Calculated properties

GaAl<sub>3</sub>Ba<sub>2</sub>Te<sub>8</sub> (space group P-42m) / HSE06 / theoretical band-gap energy 2.03 eV
PbSn<sub>4</sub>SeTe<sub>4</sub> (space group R3m) / PBEsol (remark: doubtful: differences from other cells or methods may come from unequal k-meshes, smearings or other settings) / lowest q = 0 optical phonon frequency ν<sub>opt</sub> (minus sign if imaginary) 33.42 cm^-1